Relaxed structures from a DFT study of interstitial H at the In core of the Lomer edge dislocation in InP (F-43m)

They can include metastable forms and reference structures, such as a clean host or a free molecule. Learned potentials proposed many of the starting structures, and made any amorphous part.

The defect in the dipole's cell (HIn280P280, charge +1), relaxed in r2SCAN:
561
Lattice="20.6708 -20.9767 -2.0937 20.6722 20.9767 2.0832 0 0 16.707" pbc="T T T"
In 20.693 -18.765 -0.005
P 22.849 -17.257 -0.006
P 18.725 -17.209 -0.006
In 21.257 -12.773 -0.005
In 25.384 -12.802 -0.002
In 17.206 -12.646 -0.005
In 13.131 -12.447 -0.005
P 23.342 -11.26 -0.006
P 27.525 -11.314 0.009
P 19.281 -11.201 -0.005
P 11.022 -11.095 -0.006
P 15.232 -11.097 -0.007
In 8.951 -6.92 -0.005
In 13.093 -6.92 -0.009
In 17.189 -6.835 -0.007
In 21.204 -6.744 -0.006
In 25.358 -6.73 -0.004
In 29.582 -6.639 0
In 33.805 -6.639 -0.001
P 11.021 -5.537 -0.01
P 6.932 -5.437 -0.007
P 15.111 -5.437 -0.009
P 19.129 -5.233 -0.007
P 23.238 -5.225 -0.005
P 27.415 -5.17 -0.004
P 35.972 -5.171 -0.006
P 31.693 -5.054 -0.004
In 9.653 -1.241 -0.007
In 12.391 -1.241 -0.006
In 5.703 -0.869 -0.005
In 16.34 -0.869 -0.008
In 1.557 -0.774 -0.001
In 20.487 -0.774 -0.006
In 24.691 -0.735 -0.005
In 38.696 -0.735 -0.009
In 28.97 -0.643 -0.006
In 34.417 -0.643 -0.007
In 11.021 5.213 0.524
P 20.228 -20.21 2.084
In 23.117 -15.785 2.085
In 18.999 -15.743 2.083
P 25.274 -14.306 2.086
P 21.109 -14.249 2.083
P 17.117 -14.08 2.083
In 19.295 -9.756 2.083
In 23.361 -9.758 2.084
In 27.54 -9.773 2.102
In 31.694 -9.782 2.103
In 11.022 -9.693 2.082
In 15.217 -9.694 2.081
P 8.922 -8.325 2.083
P 13.121 -8.325 2.079
P 17.271 -8.255 2.082
P 21.313 -8.221 2.082
P 25.443 -8.245 2.088
P 29.619 -8.193 2.091
In 11.022 -4.135 2.081
In 7.061 -4.025 2.083
In 14.982 -4.025 2.081
In 18.905 -3.773 2.082
In 23.02 -3.74 2.084
In 27.264 -3.657 2.085
In 36.124 -3.658 2.083
In 31.694 -3.502 2.085
P 9.069 -2.584 2.081
P 12.974 -2.585 2.082
P 5.249 -2.291 2.086
P 16.794 -2.29 2.083
P 20.884 -2.224 2.083
P 25.048 -2.206 2.084
P 38.339 -2.206 2.08
P 29.365 -2.112 2.083
P 34.022 -2.112 2.082
In 8.44 2.007 2.073
In 13.603 2.007 2.072
In 4.183 2.169 2.089
In 17.861 2.169 2.085
In 22.022 2.211 2.083
In 26.108 2.252 2.083
In 37.28 2.252 2.079
In 29.919 2.762 2.08
In 33.47 2.763 2.08
P 11.021 3.219 2.12
P 6.428 3.619 2.101
P 15.615 3.619 2.1
P 19.866 3.719 2.084
P 23.991 3.767 2.083
P 27.811 4.073 2.08
P 35.577 4.074 2.079
P 31.694 4.476 2.079
In 8.912 8.088 2.149
In 13.133 8.088 2.148
In 17.331 8.174 2.09
In 21.459 8.203 2.083
In 25.51 8.33 2.081
In 29.585 8.53 2.079
P 11.023 9.634 2.106
P 15.191 9.662 2.102
P 19.374 9.716 2.085
P 23.435 9.775 2.081
P 27.484 9.879 2.08
In 25.527 14.141 2.079
In 17.359 14.246 2.087
In 21.512 14.232 2.083
P 23.587 15.743 2.081
P 19.478 15.751 2.085
In 20.699 -18.764 4.172
P 22.857 -17.26 4.171
P 18.728 -17.209 4.171
In 21.26 -12.774 4.172
In 25.392 -12.797 4.175
In 17.207 -12.647 4.171
In 13.131 -12.447 4.171
P 23.345 -11.261 4.171
P 27.55 -11.34 4.178
P 19.283 -11.202 4.171
P 11.022 -11.097 4.17
P 15.232 -11.099 4.169
In 8.95 -6.922 4.172
In 13.093 -6.922 4.168
In 17.189 -6.836 4.171
In 21.203 -6.743 4.171
In 25.356 -6.728 4.178
In 29.582 -6.639 4.179
In 33.805 -6.639 4.178
P 11.021 -5.541 4.168
P 6.932 -5.439 4.171
P 15.112 -5.439 4.17
P 19.128 -5.233 4.17
P 23.236 -5.224 4.174
P 27.414 -5.17 4.174
P 35.973 -5.17 4.173
P 31.694 -5.053 4.174
In 9.653 -1.232 4.164
In 12.39 -1.232 4.165
In 5.717 -0.856 4.168
In 16.326 -0.855 4.166
In 1.561 -0.772 4.178
In 20.483 -0.772 4.172
In 24.689 -0.734 4.172
In 38.698 -0.734 4.168
In 28.969 -0.643 4.171
In 34.418 -0.643 4.17
P 7.934 0.612 4.163
P 14.108 0.612 4.163
P 3.749 0.73 4.179
P 18.294 0.73 4.175
P 22.487 0.767 4.172
P 26.701 0.829 4.171
P 36.686 0.83 4.168
P 30.578 1.38 4.169
P 32.811 1.381 4.168
In 11.022 4.827 4.24
In 6.645 5.116 4.189
In 15.4 5.115 4.189
In 19.598 5.192 4.174
In 23.717 5.233 4.171
In 27.698 5.508 4.169
In 35.69 5.509 4.167
In 31.694 5.829 4.168
P 8.915 6.46 4.191
P 13.129 6.46 4.191
P 17.441 6.67 4.178
P 21.607 6.727 4.171
P 25.599 6.896 4.169
P 29.589 7.137 4.167
P 33.799 7.138 4.166
In 15.177 11.204 4.195
In 19.355 11.218 4.175
In 23.421 11.221 4.169
In 27.498 11.282 4.168
P 17.273 12.731 4.18
P 25.444 12.721 4.167
P 13.097 12.784 4.184
P 21.403 12.756 4.171
In 19.696 17.237 4.173
In 23.811 17.203 4.17
P 21.832 18.752 4.172
P 20.229 -20.209 6.26
In 23.12 -15.784 6.259
In 19.001 -15.743 6.26
P 25.279 -14.31 6.259
P 21.11 -14.25 6.259
P 17.118 -14.08 6.26
In 19.297 -9.757 6.259
In 23.364 -9.759 6.26
In 27.549 -9.79 6.267
In 11.022 -9.694 6.259
In 15.219 -9.697 6.258
P 8.921 -8.329 6.259
P 13.122 -8.328 6.255
P 17.273 -8.257 6.258
P 25.452 -8.254 6.262
P 21.316 -8.222 6.258
P 29.621 -8.2 6.264
In 11.021 -4.131 6.253
In 7.064 -4.022 6.258
In 14.98 -4.022 6.257
In 18.901 -3.77 6.256
In 23.018 -3.739 6.262
In 27.263 -3.656 6.261
In 36.124 -3.656 6.26
In 31.694 -3.501 6.261
P 9.07 -2.579 6.252
P 12.973 -2.58 6.253
P 5.253 -2.287 6.255
P 16.79 -2.286 6.253
P 20.882 -2.223 6.261
P 25.047 -2.205 6.261
P 38.34 -2.205 6.257
P 29.365 -2.111 6.26
P 34.022 -2.111 6.259
In 8.49 2.006 6.25
In 13.553 2.006 6.25
In 4.204 2.179 6.265
In 17.84 2.179 6.261
In 22.017 2.212 6.26
In 26.106 2.252 6.259
In 37.282 2.253 6.256
In 29.919 2.762 6.257
In 33.47 2.763 6.257
P 11.022 3.198 6.27
P 6.454 3.614 6.265
P 15.59 3.613 6.265
P 19.858 3.717 6.261
P 23.988 3.767 6.26
P 27.811 4.073 6.257
P 35.578 4.074 6.256
P 31.694 4.476 6.256
In 8.941 8.027 6.284
In 13.104 8.027 6.284
In 17.324 8.179 6.267
In 21.457 8.202 6.26
In 25.509 8.329 6.257
In 29.585 8.529 6.256
P 11.023 9.617 6.274
P 15.165 9.637 6.271
P 19.371 9.715 6.262
P 23.434 9.774 6.257
P 27.484 9.878 6.255
In 25.527 14.14 6.256
In 17.361 14.248 6.269
In 21.513 14.233 6.26
P 23.588 15.743 6.258
P 19.48 15.753 6.263
In 20.699 -18.764 8.348
P 22.858 -17.26 8.347
P 18.728 -17.209 8.348
In 21.261 -12.774 8.348
In 25.394 -12.801 8.347
In 17.207 -12.646 8.348
In 13.132 -12.447 8.348
P 23.347 -11.263 8.348
P 19.283 -11.203 8.348
P 11.022 -11.096 8.348
P 15.233 -11.098 8.347
In 8.949 -6.924 8.346
In 13.094 -6.923 8.342
In 17.19 -6.837 8.346
In 21.205 -6.745 8.345
In 25.359 -6.733 8.349
In 29.583 -6.641 8.349
In 33.805 -6.641 8.349
P 11.021 -5.544 8.337
P 6.932 -5.44 8.345
P 15.112 -5.44 8.343
P 19.13 -5.236 8.341
P 23.239 -5.226 8.349
P 27.415 -5.171 8.349
P 35.972 -5.171 8.347
P 31.694 -5.054 8.349
In 9.653 -1.232 8.341
In 12.39 -1.233 8.341
In 5.716 -0.855 8.341
In 16.327 -0.855 8.339
In 20.481 -0.77 8.348
In 24.689 -0.734 8.349
In 38.698 -0.734 8.345
In 28.969 -0.642 8.348
In 34.418 -0.642 8.346
P 7.931 0.607 8.33
P 14.112 0.607 8.33
P 18.292 0.733 8.347
P 22.486 0.767 8.348
P 26.701 0.83 8.348
P 36.687 0.831 8.344
P 30.578 1.38 8.346
P 32.811 1.381 8.345
In 11.022 4.811 8.342
In 19.595 5.192 8.349
In 23.716 5.233 8.348
In 27.698 5.508 8.346
In 35.69 5.509 8.344
In 31.694 5.83 8.345
P 21.606 6.726 8.348
P 25.598 6.896 8.346
P 29.589 7.137 8.344
P 33.799 7.138 8.343
In 23.419 11.22 8.346
In 27.497 11.28 8.344
P 25.443 12.719 8.343
P 21.4 12.754 8.347
In 23.814 17.206 8.345
P 21.833 18.753 8.349
P 27.555 -11.348 8.353
In 1.563 -0.77 8.354
P 3.751 0.733 8.351
In 6.65 5.108 8.353
In 15.395 5.108 8.353
P 8.92 6.446 8.36
P 13.125 6.445 8.36
P 17.437 6.666 8.351
In 11.023 11.181 8.361
In 15.167 11.187 8.359
In 19.352 11.217 8.351
P 17.264 12.722 8.354
P 13.095 12.777 8.357
In 19.698 17.238 8.351
P 20.224 -20.209 10.436
In 23.119 -15.786 10.434
In 19.001 -15.743 10.436
P 25.279 -14.312 10.435
P 21.111 -14.25 10.436
P 17.118 -14.08 10.437
In 19.296 -9.756 10.436
In 23.364 -9.759 10.435
In 27.548 -9.789 10.436
In 31.694 -9.786 10.429
In 11.022 -9.692 10.436
In 15.218 -9.694 10.435
P 8.922 -8.325 10.437
P 13.122 -8.325 10.433
P 17.273 -8.255 10.435
P 25.452 -8.254 10.437
P 21.316 -8.222 10.435
P 29.619 -8.198 10.438
In 11.022 -4.142 10.425
In 7.062 -4.026 10.433
In 14.982 -4.027 10.432
In 18.911 -3.778 10.428
In 23.021 -3.74 10.436
In 27.265 -3.658 10.437
In 36.123 -3.658 10.435
In 31.694 -3.502 10.436
P 9.072 -2.59 10.423
P 12.971 -2.591 10.423
P 5.243 -2.3 10.418
P 16.801 -2.3 10.416
P 20.886 -2.225 10.435
P 25.049 -2.206 10.436
P 38.338 -2.206 10.433
P 29.365 -2.112 10.436
P 34.022 -2.112 10.435
In 8.487 2.003 10.408
In 13.557 2.003 10.408
In 4.203 2.176 10.44
In 17.841 2.176 10.436
In 22.017 2.212 10.436
In 26.106 2.252 10.436
In 37.282 2.253 10.432
In 29.919 2.762 10.434
In 33.47 2.763 10.434
P 11.022 3.191 10.402
P 6.454 3.611 10.438
P 15.59 3.611 10.438
P 19.857 3.716 10.436
P 23.988 3.767 10.436
P 27.811 4.074 10.434
P 35.578 4.075 10.432
P 31.694 4.476 10.433
In 8.945 8.017 10.446
In 13.1 8.017 10.445
In 17.322 8.175 10.439
In 21.455 8.202 10.436
In 25.509 8.33 10.434
In 29.585 8.53 10.433
P 11.023 9.611 10.448
P 15.161 9.629 10.445
P 19.369 9.713 10.439
P 23.433 9.774 10.434
P 27.483 9.878 10.434
In 25.526 14.14 10.431
In 17.358 14.244 10.441
In 21.511 14.231 10.435
P 23.585 15.74 10.429
P 19.477 15.75 10.438
In 20.694 -18.766 12.525
P 22.851 -17.259 12.523
P 18.726 -17.208 12.525
In 21.26 -12.774 12.524
In 25.392 -12.801 12.52
In 17.207 -12.646 12.525
In 13.131 -12.446 12.525
P 23.347 -11.262 12.524
P 27.551 -11.343 12.528
P 19.283 -11.202 12.525
P 11.022 -11.095 12.525
P 15.232 -11.097 12.523
In 8.951 -6.921 12.525
In 13.093 -6.921 12.521
In 17.19 -6.836 12.524
In 21.204 -6.744 12.523
In 25.358 -6.731 12.524
In 29.583 -6.64 12.525
In 33.804 -6.64 12.525
P 11.021 -5.538 12.52
P 6.932 -5.438 12.523
P 15.112 -5.438 12.522
P 19.13 -5.234 12.521
P 23.239 -5.226 12.524
P 27.416 -5.171 12.525
P 35.971 -5.171 12.524
P 31.693 -5.054 12.525
In 9.651 -1.243 12.51
In 12.393 -1.244 12.51
In 5.686 -0.882 12.506
In 16.358 -0.882 12.504
In 1.555 -0.772 12.529
In 20.489 -0.772 12.524
In 24.692 -0.735 12.525
In 38.695 -0.735 12.521
In 28.97 -0.643 12.524
In 34.417 -0.643 12.523
P 7.895 0.564 12.46
P 14.149 0.564 12.46
P 3.742 0.73 12.526
P 18.302 0.73 12.522
P 22.491 0.767 12.524
P 26.703 0.83 12.524
P 36.685 0.831 12.521
P 30.578 1.38 12.522
P 32.811 1.381 12.522
In 11.023 4.808 12.455
In 6.647 5.104 12.523
In 15.398 5.104 12.523
In 19.597 5.191 12.524
In 23.716 5.233 12.524
In 27.698 5.508 12.522
In 35.691 5.51 12.521
In 31.694 5.83 12.522
P 8.923 6.439 12.54
P 13.122 6.439 12.54
P 17.436 6.665 12.527
P 21.606 6.726 12.524
P 25.598 6.896 12.523
P 29.589 7.138 12.521
P 33.799 7.138 12.52
In 15.168 11.187 12.528
In 19.352 11.217 12.526
In 23.42 11.221 12.522
In 27.498 11.282 12.521
P 17.265 12.722 12.529
P 25.443 12.721 12.52
P 13.097 12.779 12.531
P 21.4 12.755 12.524
In 19.695 17.237 12.526
In 23.806 17.198 12.517
P 21.83 18.752 12.524
P 11.023 2.893 14.302
P 20.226 -20.211 14.613
In 23.116 -15.785 14.612
In 18.999 -15.743 14.613
P 25.277 -14.307 14.611
P 21.109 -14.248 14.613
P 17.118 -14.079 14.613
In 19.296 -9.756 14.613
In 23.363 -9.759 14.612
In 27.547 -9.781 14.612
In 31.693 -9.781 14.625
In 11.022 -9.692 14.613
In 15.218 -9.694 14.612
P 8.921 -8.325 14.614
P 13.122 -8.325 14.61
P 17.273 -8.255 14.612
P 25.449 -8.251 14.613
P 21.315 -8.221 14.612
P 29.62 -8.195 14.617
In 11.022 -4.132 14.608
In 7.063 -4.024 14.611
In 14.981 -4.023 14.61
In 18.907 -3.775 14.611
In 23.021 -3.741 14.613
In 27.265 -3.658 14.613
In 36.123 -3.658 14.612
In 31.694 -3.502 14.614
P 9.07 -2.579 14.606
P 12.973 -2.58 14.607
P 5.247 -2.294 14.61
P 16.797 -2.293 14.608
P 20.886 -2.226 14.612
P 25.049 -2.207 14.613
P 38.338 -2.206 14.61
P 29.366 -2.112 14.613
P 34.021 -2.112 14.611
In 8.386 1.903 14.557
In 13.657 1.904 14.556
In 4.189 2.172 14.616
In 17.856 2.172 14.611
In 22.021 2.211 14.613
In 26.108 2.252 14.613
In 37.28 2.252 14.609
In 29.919 2.762 14.61
In 33.47 2.763 14.61
P 6.445 3.61 14.611
P 15.599 3.609 14.612
P 19.864 3.718 14.613
P 23.99 3.768 14.613
P 27.811 4.074 14.611
P 35.577 4.075 14.609
P 31.694 4.476 14.61
In 8.955 8.047 14.6
In 13.089 8.047 14.599
In 17.323 8.175 14.612
In 21.456 8.202 14.612
In 25.509 8.33 14.611
In 29.585 8.53 14.609
P 11.022 9.634 14.623
P 15.164 9.634 14.62
P 19.369 9.714 14.615
P 23.433 9.775 14.611
P 27.483 9.879 14.61
In 25.526 14.141 14.609
In 17.358 14.245 14.616
In 21.511 14.232 14.612
P 23.586 15.742 14.609
P 19.477 15.751 14.614
H 11.023 3.658 15.516
P 7.921 0.592 16.7
P 14.122 0.592 16.699
P 3.745 0.729 16.705
P 18.298 0.729 16.701
P 22.489 0.766 16.701
P 26.702 0.829 16.701
P 36.685 0.83 16.698
P 30.578 1.379 16.699
P 32.811 1.381 16.699
In 6.622 5.083 16.716
In 15.422 5.082 16.715
In 19.6 5.191 16.702
In 23.717 5.233 16.701
In 27.698 5.508 16.699
In 35.69 5.509 16.697
In 31.694 5.83 16.698
P 8.861 6.524 16.744
P 13.182 6.524 16.744
P 17.438 6.668 16.703
P 21.607 6.728 16.701
P 25.598 6.897 16.699
P 29.589 7.138 16.698
P 33.799 7.138 16.697
In 15.169 11.195 16.705
In 19.353 11.217 16.703
In 23.42 11.221 16.699
In 27.498 11.282 16.698
P 17.267 12.725 16.705
P 25.443 12.721 16.697
P 13.096 12.782 16.71
P 21.401 12.755 16.701
In 19.695 17.236 16.703
In 23.809 17.201 16.699
P 21.83 18.751 16.701
